{"compound": "clean Cu(111)", "system": "Sc atom (bonded to H and 11 C, and to Cu of the surface) of intact adsorbed ScCp3, θ = 1.14 nm⁻²", "method": "PBEsol ΔSCF on r2SCAN+rVV10 geometries", "remark": "its lab check passed, but had no case like this; partly dissociated, with a bond stretched by over 18%; its calibration, in a metal, may not carry over; less sure for a transition metal in a compound", "binding energy of the Sc 2p3/2 photoemission line (zero at the Fermi level, calibrated using one measured line) [eV]": 399.36}